Task: estimate the r2SCAN meta-GGA result for AlInBa (#62).
Answer: elastic stiffness C11 78.7 GPa, elastic stiffness C12 18.2 GPa, elastic stiffness C13 28.5 GPa, elastic stiffness C22 73.0 GPa, elastic stiffness C23 19.0 GPa and elastic stiffness C33 49.9 GPa